compound & space group & system & theory & remark & result \\
\hline
tetragonal Ag2 S4 Sn1 Zn1(110) & I-42m, No. 121 & top layer a half-occupied layer of Ag2S2, then ZnSnS2, from the bulk band edges & r2SCAN & - & electron affinity 5.47 eV \\
orthorhombic Cs2 O9 P2 U1 & Pmmn, No. 59 & Ba on the Cs site (Ba_Cs), 4e Wyckoff site, (x, y, z) = (0.25, 0.07, 0.48) & r2SCAN with HSE06 band edges & further charges may be stable & ZPL energy for hole capture by the 0 charge state 2.93 eV; structural relaxation energy after a defect of charge 0 captures a hole 0.88 eV; mean phonon energy Eph for capture of a hole by the 0 charge state 85 meV; classical energy barrier for hole capture by multiphonon emission at charge 0 1.20 eV; peak photon energy emitted if hole capture by the 0 charge state is radiative 2.05 eV; photoluminescence linewidth at 300 K for recombination of a valence-band hole with the defect in charge state 0 0.67 eV \\
TlBF4 & Pnma & (101) surface, ending in Tl over 2 F, from the bulk band edges & HSE06 & - & electron affinity 1.09 eV \\
monoclinic F8 Sc2 Sr1 & C2/m, No. 12 & Tm on the Sr site (Tm_Sr), at the allowed chemical potentials that minimize its formation energy & r2SCAN with HSE06 band edges & further charges may be stable & formation energy E_f of the defect with charge +1 for a Fermi level at the top of the valence band -5.56 eV; formation energy E_f of the defect with charge 0 for a Fermi level at the top of the valence band 1.69 eV \\
baddeleyite-type HfO2 & - & Al interstitial defect (Al_i), at the allowed chemical potentials that minimize its formation energy & r2SCAN with HSE06 band edges & further charges may be stable & ΔHf (EF = E_VBM + Eg/2) 0.09 eV \\
monoclinic Cd1 Cu2 Se3 Sn1 Te1 & Cm, No. 8 & Se-on-Te antisite defect (Se_Te), at the allowed chemical potentials that minimize its formation energy & r2SCAN+rVV10 with HSE06 band edges & - & ΔHf (EF = E_VBM + Eg/2) -0.06 eV \\
tetragonal As4 Be1 Sn2 Zn1 & I-4, No. 82 & Al on the Zn site (Al_Zn), at the allowed chemical potentials that minimize its formation energy & r2SCAN with HSE06 band edges & - & formation energy E_f of the defect with charge +1 for a Fermi level at the top of the valence band -0.37 eV; formation energy E_f of the defect with charge 0 for a Fermi level at the top of the valence band 0.78 eV \\
monoclinic Br1 I1 O2 Sc2 & C2/m, No. 12 & - & HSE06 & - & computed Eg (1L) 3.77 eV \\
tetragonal As4 Mg1 Sn2 Zn1 & I-4, No. 82 & Zn vacancy defect (Vac_Zn), at the allowed chemical potentials that minimize its formation energy & r2SCAN+rVV10 with HSE06 band edges & further charges may be stable & ΔHf (EF = E_VBM + Eg/2) 1.62 eV \\
rutile-type CaCl2(101) & - & top layer Cl, then Ca & r2SCAN+rVV10 & - & outward shift δz of outer Cl atoms with respect to mid-slab -0.08 Å \\
Sr3Tl5 & Cmcm & (110) surface, ending in Tl over Sr & r2SCAN & - & direction-averaged surface stress (tensile positive) 0.2 N/m \\
triclinic C4H10N4Na2O7 & P-1, No. 2 & - & HSE06 & - & computed Eg (1L) 4.24 eV \\